Computed values

We ran r²SCAN+rVV10 on Fr2Cu2Cl5 [Imma, no. 74] and found that its D(E_F) with spin-orbit interaction is 0.26 per eV per atom.
When ZrPd7As2 [I4/mmm, no. 139] is calculated with DFT (r2SCAN), the plasma frequency ω_p is 3.66 eV, the root-mean-square Fermi velocity is 4.44 ×10⁵ m/s, the bulk resistivity × electron mean free path is 17.3 ×10⁻¹⁶ Ω m², the min. plasma freq. is 2.89 eV, the highest plasma frequency ω_p in any direction is 3.98 eV and the resistivity scaling figure of merit ρλ for the best axis is 14.2 ×10⁻¹⁶ Ω m².
We ran DFT (r2SCAN) on CuAu6In2 [P42/mnm] and found that its occupation n_3d per Cu atom is 9.8, its occupied Cu 3d band center relative to the Fermi level is -2.71 eV, its occupation n_5d per Au atom is 9.7, its occupied Au 5d band center relative to the Fermi level is -4.86 eV, its occupation n_5s per In atom is 1.3 and its occupied In 5s band center relative to the Fermi level is -6.50 eV.
We ran hybrid DFT (HSE06) on Pt2RhO6 [C2/m, no. 12] and found that its theoretical E_g^dir is 1.33 eV.
When Ba2Pd3Zn [Pmm2, no. 25] is calculated with DFT (r2SCAN), the modulus of rigidity (G) is 19.2 GPa, the tensile modulus is 51.3 GPa, the Poisson ratio (ν) is 0.34, the density is 6.96 g cm⁻³, the B is 50.9 GPa and the universal elastic anisotropy index is 0.28.
When ZnMnSiO4 [Cmcm, no. 63] is calculated with r²SCAN+U, the bulk modulus B is 152 GPa.
When Ca5GaSi2 [I4/mcm, no. 140] is calculated with DFT (r2SCAN), the modulus of rigidity (G) is 26.4 GPa, the tensile modulus is 64.5 GPa, the Poisson ratio (ν) is 0.22, the density is 2.44 g cm⁻³, the B is 38.2 GPa and the universal elastic anisotropy index is 0.38.
When Ba3AlO4F [Pnma] is calculated with DFT (r2SCAN), the occupation n_5p per Ba atom is 5.9, the normalized first moment of the occupied Ba 5p projected density of states about the VBM is -10.66 eV, the occupation n_3p per Al atom is 0.7, the normalized first moment of the occupied Al 3p projected density of states about the VBM is -2.31 eV, the occupation n_2p per O atom is 5.4 and the normalized first moment of the occupied O 2p projected density of states about the VBM is -1.16 eV.
When UOTe [P4/nmm, no. 129] is calculated with DFT (r2SCAN), the occupation n_5s per Te atom is 1.7, the occupied Te 5s band center relative to the Fermi level is -10.70 eV, the occupation n_5p per Te atom is 4.2 and the occupied Te 5p band center relative to the Fermi level is -2.22 eV.
We ran r²SCAN+rVV10 on CaLaAgSe3 [P21/m] and found that its occupation n_4d per Ag atom is 9.8, its normalized first moment of the occupied Ag 4d projected density of states about the VBM is -4.01 eV, its occupation n_5d per La atom is 1.9, its occupation n_4f per La atom is 0.2, its normalized first moment of the occupied La 4f projected density of states about the VBM is -1.49 eV and its occupation n_4p per Se atom is 4.9.
When Au(O2)F [C2221, no. 20] is calculated with r²SCAN+rVV10, the bulk modulus B is 45 GPa.
We ran DFT (r2SCAN) on Lu2BiO2 [I4/mmm] and found that its Bi quadrupolar coupling constant C_Q (absolute value) is 836 MHz, its position of the highest-frequency peak in the bismuth NQR spectrum is 139 MHz, its EFG V_zz (O) is 1.14 ×10²¹ V/m², its EFG asymmetry parameter η at the O site is 0.00, its O quadrupolar coupling constant C_Q (absolute value) is 0.703 MHz and its position of the highest-frequency peak in the oxygen NQR spectrum is 0.211 MHz.